{"formula": "MoS₂", "sg": "P6₃/mmc, hexagonal", "case": "2H, tensile loading ∥ [0001], uniaxial stress state", "xc": "r²SCAN+rVV10", "distance between the Mo-S neighbours that the load stretches most (at 15% tensile strain) [Å]": 2.405}